First-principles data

DFT (r2SCAN) run on O at the coincidence interface of Mo(110) with TiN(001), most stable site, one solute atom per 0.84 nm², matched at 12:10 surface cells, rotated by 26.2°, TiN strained by -1.9% and -4.1% (remark: an idealized interface, with no sites tried inside the TiN) finished: r_min(O–Mo) measured from the solute = 2.08 Å, r_min(O–Ti) measured from the solute = 2.10 Å, r_min(O–N) measured from the solute = 2.73 Å, q_Bader of the O solute = -1.28 e, Voronoi cell volume of the O solute = 11.2 Å³